First-principles data

LDA+SOC gives Ge1 Ir1 in P2_13, no. 198 a density of states within about 0.2 eV of the Fermi energy of 0.182 states/eV per atom.

v2-sregTM gives Br1 Hg1 Li1 S1 in P3m1, no. 156 an electron effective mass m* of 0.10 mₑ.